crystal, space group, system, method, result
tetragonal Cs3ZnBr5, #140, -3% biaxial strain in the (001) plane, PBEsol, "energy relative to the unstrained cell 3.550 meV/atom; mean in-plane stress, positive in tension -0.496 GPa"
orthorhombic TiMo3S4Se4, #25, +3% biaxial strain in the (010) plane, LDA, "energy relative to the unstrained cell 23.44 meV/atom; mean in-plane stress, positive in tension 6.576 GPa"
tetragonal CaPd2As2, #139, +3% biaxial strain in the (001) plane, SevenNet-l3i5 (machine-learned potential), "energy relative to the unstrained cell 6.757 meV/atom; mean in-plane stress, positive in tension 1.775 GPa"
monoclinic Ca4GeN4, #14, -1.5% biaxial strain in the (010) plane, r2SCAN, "energy relative to the unstrained cell 4.474 meV/atom; mean in-plane stress, positive in tension -3.188 GPa"
monoclinic CoNiSi4, #12, +0.75% biaxial strain in the (001) plane, SevenNet-l3i5 (machine-learned potential), "energy relative to the unstrained cell 0.656 meV/atom; mean in-plane stress, positive in tension 1.093 GPa"
orthorhombic magnesium chromate, #63, -2% uniaxial strain along [001], PET-OMAD-S (machine-learned potential), "energy relative to the unstrained cell 1.261 meV/atom; uniaxial stress, positive in tension -1.797 GPa"
tetragonal Na2MgZnAs2, #115, +2% biaxial strain in the (001) plane, r2SCAN, "energy relative to the unstrained cell 4.613 meV/atom; mean in-plane stress, positive in tension 1.672 GPa"
K2NiO2, I4/mmm, "-3% biaxial strain in the (001) plane, other dimensions held", PET-OMat-S (machine-learned potential), "energy relative to the unstrained cell 7.488 meV/atom; mean in-plane stress, positive in tension -2.112 GPa"